Computed values

| Formula | Method | Remark | Result |
|---|---|---|---|
| Mo((CH3)3CN)N adsorbed on Mo/N-terminated β-Mo2N(001) | rev-vdW-DF2 | the program warned about an electronic state | shortest bond from adsorbate Mo to surface Mo 2.65 Å; nearest surface Mo distance from adsorbate N 1.86 Å; d(C–C) in the adsorbate 1.54 Å; longest Mo-N bond length in the adsorbate 1.93 Å; C–N bond length in the adsorbate 1.45 Å |
| Mo((CH3)3CN)2(CH3NCH2)(N(CH3)2) adsorbed on Mo(321) | rev-vdW-DF2 | some starts fell apart, so it may be short-lived | shortest bond from adsorbate Mo to surface Mo 2.78 Å; nearest surface Mo distance from adsorbate C 2.28 Å; nearest surface Mo distance from adsorbate H 2.11 Å; nearest surface Mo distance from adsorbate N 1.94 Å; longest Mo-N bond length in the adsorbate 2.28 Å; longest C-N bond length in the adsorbate 1.49 Å |